Calculated properties

| crystal | system | method | remark | result |
|---|---|---|---|---|
| SiO2(101) (α-cristobalite, 4.9 single silanols/nm²) | band of the rock of CH3 bonded to N (mixed with the antisymmetric deformation of CH3 bonded to N; the 2nd highest in wavenumber of 4 such; one mode per cell) at the reacting site after the step O-SiMe3* + SiH(NMe2)3 → O-SiH(NMe2)2* + SiMe3(NMe2) (earlier: SiMe3(NMe2) binds at O-H and loses NMe2 as HNMe2), A_cell = 1.6 nm² | rev-vdW-DF2 | such values missed their lab check in r2SCAN+rVV10; the product may have lower forms | harm. freq. 1244 cm-1 |
| defect complex V_O + 2 F near the heterointerface of an amorphous HfO2 film on amorphous SiO2 | d_int = 5.5 Å (in a-SiO2, from interface #1) | HSE06 | one site in one model; not checked against measurements | E_bind (>0 if bound) with respect to 2 separate F_i at 4.8 Å inside a-SiO2, E_F at the a-HfO2 valence-band maximum 7.68 eV; binding energy of 2 F atoms relative to separate interstitials 4.8 Å into amorphous SiO2 (positive if bound), Fermi level in the middle of the amorphous HfO2 band gap 4.91 eV; E_B (bound if positive) relative to 2 separate interstitial F atoms at 4.8 Å in a-SiO2, for E_F = E_CBM(a-HfO2) -0.64 eV |
| gas-phase dissociation ZnCl2(NCMe) → ZnCl2 + MeCN | NCMe: acetonitrile | CCSD(T)//ωB97X-D3(BJ) | not checked against measurements | dissociation energy at 0 K 0.66 eV |
| bare h-La2O3(0001) | O atom (bonded to C, and to La of the surface; accepting an H bond from O) of intact adsorbed hexafluoroacetylacetone (enol), coverage 0.83 × 10¹⁴ cm⁻² | r²SCAN+rVV10 | - | interatomic distance between bonded O and C atoms 1.29 Å; adsorbate–substrate bond distance d(O–La) 2.55 Å; H···A hydrogen-bond length (accepted from O) 1.66 Å; vertical offset Δz from the highest non-H atom of the pre-adsorption surface 1.8 Å |